Calculated properties

Formula; Symmetry; lab value; Functional; Result
RaSrAt4; Pm; -; r2SCAN+rVV10; "Debye sound velocity 1.15 km s⁻¹; fastest elastic wave speed in any crystal direction 2.19 km s⁻¹; lowest elastic wave velocity along any direction 0.87 km s⁻¹; polycrystalline acoustic impedance 12.9 MRayl; Cahill–Watson–Pohl κ_L,min at room temperature 0.17 W/m·K"
CaFe2O2Se2; P21/c, monoclinic; -; r2SCAN; V/N 19.5 Å^3/atom
Ca(OH)Cl·5H2O; P1, triclinic; -; r2SCAN+D3; magnetization M 0.00 μ_B/atom
Cs2AgCuBr5; P4/mmm, tetragonal; -; r2SCAN+rVV10; V/N 33.1 Å^3/atom
Sr2CuGe2O7; C2/c, monoclinic; -; r2SCAN; magnetization M 0.00 μ_B/atom
Mn2GeRuO6; R-3; -; r2SCAN+U; V/N 10.7 Å^3/atom
Lu2MnS4; Fd-3m, cubic; density = 5.44 g/cm³ (spinel); r2SCAN; "ρ 5.47 g/cc; formation energy with respect to competing phases -5 meV atom⁻¹; cohesion energy 5.37 eV atom⁻¹"
RbAgSe; P63/mmc, hexagonal; -; r2SCAN; heat of formation -0.81 eV atom⁻¹